According to SOGGA, Ag7Cu3 (space group P4/mmm) (remark: doubtful: it includes the strain energy of another functional's geometry) has a ΔHf of 0.04 eV atom⁻¹.

At the r2SCAN-L level, Ni3Sn (space group Pmmn) (remark: doubtful: it includes the strain energy of another functional's geometry) shows a ΔHf of -0.14 eV atom⁻¹. In the lab, Ni3Sn (LT, P63/mmc) shows a formation enthalpy of -99.6 kJ/mol (298 K, nominal composition Ni0.74Sn0.26, tin solution calorimetry).

According to DFT-r2SCAN, Cd6S2Se3Te (space group P31m) has a ΔHf of -0.74 eV atom⁻¹.

According to DFT-HSE06, CdGeTeO6 (space group P312) has a ΔHf of -1.31 eV atom⁻¹.

At the r2SCAN+SOC level, LaRuPdSi2 (space group I-4m2) (remark: doubtful: it includes the strain energy of another functional's geometry) shows a ΔHf of -0.91 eV atom⁻¹.

According to r2SCAN+SOC, ZrMo2N3 (space group P63/mcm) has a ΔHf of -0.82 eV atom⁻¹.

At the DFT-HSE06 level, Mg3CdZnS3Se2 (space group Cm) shows a ΔHf of -1.23 eV atom⁻¹.

At the SevenNet-0 (machine-learned potential) level, HfTi4N4 (space group I4/m) shows a ΔHf of -1.66 eV atom⁻¹.